When MnZnC2O6 [R-3] is calculated with MACE-MPA-0 (machine-learned potential), the V/N is 10.4 Å3/atom.